Computed values

tetragonal SrSm₂Al₂O₇ (space group I4/mmm) was studied in DFT-r2SCAN, where its Al NQCC (absolute value) equals 5.71 MHz and its max. NQR freq. (Al) equals 1.71 MHz.
Within DFT-r2SCAN, tetragonal NbCuSi (space group P4/nmm) is found to have a Cu NQCC (absolute value) of 1.79 MHz, a max. NQR freq. (Cu) of 0.895 MHz, an EFG V_zz (Si) of 0.32 ×10²¹ V/m² and an asymmetry parameter of the electric field gradient at Si of 0.00.
Within DFT-r2SCAN, orthorhombic Nb₃AsN (space group Cmcm) is found to have a N NQCC (absolute value) of 0.950 MHz and a max. NQR freq. (N) of 0.722 MHz.
hexagonal La₃Mg₃Ir₂In (space group P6̄2m) was studied in DFT-r2SCAN, where its Mg NQCC (absolute value) equals 1.67 MHz and its max. NQR freq. (Mg) equals 0.481 MHz.